Simulation summary

Formula & Case & Method & Remark & Result \\
\hline
pristine copper (111) substrate & C atom (in C8H8O2Ru; bonded to H, 2 C and Ru; one of 4 alike) of reacted tricarbonyl(1,3-cyclohexadiene)ruthenium (split into C8H8O2Ru (on Cu) and CO (on Cu)), adsorbate coverage of 1.14 per nm² & r2SCAN ΔSCF on r2SCAN+rVV10 geometries & not checked against measurements; other products may be lower & core-level C 1s binding-energy shift (relative to C bonded to H, 2 C and Ru in gaseous Ru(chd)(CO)3, 1.43, 1.51 and 2.22 Å from its heavy neighbours, after adding the adsorbate-free surface's work function) -1.37 eV; initial-state part of the C 1s shift (relative to C bonded to H, 2 C and Ru in gaseous Ru(chd)(CO)3, 1.43, 1.51 and 2.22 Å from its heavy neighbours, after adding the adsorbate-free surface's work function) 0.82 eV; final-state (screening) part of the C 1s shift (relative to C bonded to H, 2 C and Ru in gaseous Ru(chd)(CO)3, 1.43, 1.51 and 2.22 Å from its heavy neighbours, after adding the adsorbate-free surface's work function) -2.19 eV \\
gas-phase reaction Si(OEt)4 → Si(OEt)3 + OEt & - & a collision-limit estimate on r2SCAN-D4//PBE0-D3(BJ) & not checked against measurements & log10 of an upper bound on the high-pressure rate constant in s⁻¹ at 200 °C -31.3; log10 of an upper bound on the high-pressure rate constant in s⁻¹ at 300 °C -22.0; log10 of an upper bound on the high-pressure rate constant in s⁻¹ at 400 °C -15.5 \\